First-principles data

* In2PSb, film with its surfaces parallel to the (11-20) planes, about 9 Å thick ({110} on the underlying cubic axes), with Bi for the outermost Sb: PBE+D4 calculated band gap 0.80 eV
* CdCl2-type cadmium(II) bromide: PBE+D3(BJ) calculated band gap 2.75 eV; vs observed: band gap = 4.5 eV
* GeSb2Se4 (R3m): r2SCAN calculated band gap 0.41 eV
* Zn2GeSiN4 (P21): HSE06@PBE calculated band gap 4.18 eV
* InGa3Sb4 (R3m): PBE0 calculated band gap 0.63 eV; vs observed: Ga0.75In0.25Sb (alloy, F-43m): band gap = 0.5 eV (polycrystal, 300 K, electrical and optical)
* cubic diamond (carbon): HSE06@PBE calculated band gap 5.27 eV; vs observed: band gap = 5.4 eV (diamond, 298 K)
* Ta2S5 (Pmmn), (010) surface, 7.3 Å film: PW91 calculated band gap 0.00 eV
* NbCo2Al (P4/mmm), (110) facet, 7.8 Å film: PBEsol calculated band gap 0.00 eV